{"formula": "SrPd4Si4", "sg": "I4/m", "case": "(100) surface, 8.3 Å film", "xc": "PET-OMat-S (machine-learned potential)", "surface energy [J/m²]": 1.1}
{"formula": "HfGe2", "sg": "P3212, No. 153", "xc": "BEEF-vdW", "density of states within about 0.4 eV of the Fermi level [states/eV per atom]": 0.371}
{"formula": "RhV4 (001) surface", "sg": "C2/m, No. 12", "case": "15.7 Å thick layer", "xc": "DFT-HSE06", "work function [eV]": 3.9}
{"formula": "BaAu2GaAl", "sg": "I-4m2", "case": "(100) surface, 4.5 Å film", "xc": "r2SCAN+D3(BJ)-ATM+SOC", "density of states within about 0.2 eV of the Fermi level [states/eV per atom]": 0.824}